crystal  symmetry  method  remark  formation energy [eV/atom]  observed
orthorhombic Sn2Ba3O7  Cmmm  MACE-MPA-0 (machine-learned potential)  -  -2.34  -
KBaSrLa3Ca6  I4mm  optB86b-vdW  doubtful: it includes the strain energy of another functional's geometry  0.14  -
rhombohedral LaNaS2  R-3m  MS0  -  -2.04  -
tetragonal Pd2SrSiP  I4mm  r²SCAN-L  -  -0.79  -
tetragonal AgRb3Br2  I4/mmm  DFT-r2SCAN  -  -1.31  -
In2NP  Pmc21  PBEsol+D3(BJ)  -  -0.03  -
cubic AgBC4P4  P-43m  AM05  doubtful: it includes the strain energy of another functional's geometry  1.05  -
SrCdSn  P63mc  DFT-PBEsol  -  -0.58  -
hexagonal InTa4C2P  P-6m2  MACE-MPA-0 (machine-learned potential)  -  -0.58  -
HfSnS2Se2  Cm  HSE06+D3(BJ)  -  -1.06  -
orthorhombic NiPtIrZr  Pmmm  DFT (LDA)  -  -0.78  -
C40 WSi2  -  DFT-PBEsol  -  -0.38  WSi2 (I4/mmm): formation enthalpy -0.32043 eV/atom (298 K)
tetragonal In6ScY  P4/mmm  optB88-vdW  -  -0.32  -
rhombohedral Zn3HgMgS5  R3m  optB88-vdW  -  -0.92  -
tetragonal Zr2TaCN2  I4mm  DFT-r2SCAN  -  -1.39  -
trigonal InLaGe  P3m1  DFT-HSE06  doubtful: it includes the strain energy of another functional's geometry  -0.72  -
ThCr2Si2-type BaRh2As2  I4/mmm  DFT (LDA)  doubtful: it includes the strain energy of another functional's geometry  -0.81  -
CoGa2  P4/mmm  DFT-r2SCAN  -  -0.22  -
Zr4N2AsSb  P-6m2  DFT-PBEsol  -  -1.39  -
WNb3Si3Ge  Pm  DFT (LDA)  -  -0.28  -
orthorhombic Hg2MgO3  Immm  DFT-r2SCAN  doubtful: it relaxed to a cell whose proportions differ from the given one's by over 8%  -1.08  -
tetragonal NbTaAg6S8  P-4m2  AM05  -  -0.45  -
orthorhombic Au2Nb  Immm  WC  -  -0.15  -
ScInN2  Pmma  DFT-PBEsol  -  -0.91  -